Calculated properties

Task: estimate the r2SCAN+U result for Na3LiZnFeO6 in C2.
Answer: volume 10.1 Å³/atom